Calculated properties

- ordered Al0.5Ga0.5As0.5Sb0.5 [Cc]: DFT-r2SCAN (remark: without LO-TO splitting) highest optical phonon frequency at Γ 346 1/cm
- Hf2ZnN [P63/mmc], at 3 GPa: DFT-HSE06 (remark: without LO-TO splitting) highest optical phonon frequency at Γ 570 1/cm
- ScNiC2 [Amm2]: DFT-PBEsol (remark: without LO-TO splitting) highest optical phonon frequency at Γ 1383 1/cm
- ordered In0.5Al0.5P0.5As0.5 [R3m], (0001) in-plane biaxial strain of -0.5%: DFT-PBEsol (remark: without LO-TO splitting) highest optical phonon frequency at Γ 415 1/cm
- R-Nb2O5 [C2/m], +1.8% shear strain between [010] and [001]: DFT-PBEsol (remark: without LO-TO splitting) highest optical phonon frequency at Γ 813 1/cm [observed: unstrained Nb2O5 (N, C2/m): highest zone-centre phonon = 995 cm⁻¹ (298 K)]
- Ge3Pb6C [R3m]: DFT-PBEsol (remark: without LO-TO splitting) highest optical phonon frequency at Γ 452 1/cm
- CH2N4 [P1], pressure: 2 GPa: HSE06+D3(BJ) (remark: without LO-TO splitting) highest optical phonon frequency at Γ 3342 1/cm
- BaIn2P2 [R-3m]: PET-OMat-S+D3(BJ) (machine-learned potential) (remark: without LO-TO splitting) highest optical phonon frequency at Γ 264 1/cm
- Rb2KTeH [P4/mmm], +1% uniaxial strain parallel to [100]: DFT-PBEsol (remark: without LO-TO splitting) highest optical phonon frequency at Γ 692 1/cm
- CuHg2AlTeS3 [P1]: DFT-r2SCAN (remark: without LO-TO splitting) highest optical phonon frequency at Γ 422 1/cm
- NaBaAgSnS4 [I-4], pressure: 3 GPa: DFT-PBEsol (remark: without LO-TO splitting) highest optical phonon frequency at Γ 359 1/cm
- HfTiSi [P4/nmm]: DFT-r2SCAN (remark: without LO-TO splitting) highest optical phonon frequency at Γ 364 1/cm
- ordered ZrS0.5Se0.5Te [P3m1], (0001) in-plane biaxial strain of -2%: r²SCAN+rVV10 (remark: without LO-TO splitting) highest optical phonon frequency at Γ 304 1/cm
- YAu2Si2 [I4/mmm], strained +4.5% in shear between [110] and [001]: DFT-HSE06 (remark: without LO-TO splitting) highest optical phonon frequency at Γ 496 1/cm
- ordered Ba0.5Sr0.5Te [P4/mmm], pressure: 2 GPa: DFT-PBEsol (remark: without LO-TO splitting) highest optical phonon frequency at Γ 134 1/cm
- CH4 [I-43m], pressure: 1 GPa: vdW-DF3-opt2 (remark: without LO-TO splitting) highest optical phonon frequency at Γ 3093 1/cm
- ordered LaYP0.5Sb0.5Bi [P2/m], (100) in-plane biaxial strain of +1.2%: DFT-r2SCAN (remark: without LO-TO splitting) highest optical phonon frequency at Γ 213 1/cm
- FeNi4 [I4/m]: DFT-PBEsol (remark: without LO-TO splitting) highest optical phonon frequency at Γ 268 1/cm
- CuAu-type NbIr, ε = -1.5% along [100], all other strain components zero: DFT (LDA) (remark: without LO-TO splitting) highest optical phonon frequency at Γ 220 1/cm
- Ti3Nb3Ir2 [Pmm2]: SevenNet-0 (machine-learned potential) (remark: without LO-TO splitting) highest optical phonon frequency at Γ 231 1/cm
- Ti6Nb2VZn3 [Cmmm], (001) in-plane biaxial strain of -1.2%: PET-OMat-S (machine-learned potential) (remark: without LO-TO splitting) highest optical phonon frequency at Γ 254 1/cm
- Al3PAsSb [Cm], +6.75% shear strain between [010] and [001]: DFT-r2SCAN (remark: without LO-TO splitting) highest optical phonon frequency at Γ 419 1/cm
- Ca3AlO [Pm-3m], +1% uniaxial strain parallel to [110]: MACE-MPA-0 (machine-learned potential) (remark: without LO-TO splitting) highest optical phonon frequency at Γ 267 1/cm
- LiB [P6_3/mmc], fixed IrB cell: DFT-r2SCAN (remark: doubtful; without LO-TO splitting) highest optical phonon frequency at Γ 600 1/cm